CHfInSc2 (space group P4/mmm) / MACE-MPA-0 (machine-learned potential) / stiffness matrix element C44: 92.37 GPa / ν_VRH: 0.199 / longitudinal sound speed in the polycrystalline material: 5.655 km/s / vt (polycrystal): 3.468 km/s / θD from elastic constants: 430.6 K
CGe3Si2 (space group P3m1) / PET-OMat-S (machine-learned potential) / stiffness matrix element C44: 49.56 GPa / ν_VRH: 0.237 / Vickers hardness HV from an empirical formula: 7.884 GPa / longitudinal sound speed in the polycrystalline material: 5.964 km/s / vt (polycrystal): 3.502 km/s / θD from elastic constants: 436.2 K